monoclinic GaAl2N3 in #6 (+1% uniaxial deformation along [010]) was studied in DFT-LDA, where its CBM effective mass equals 0.28 m_0.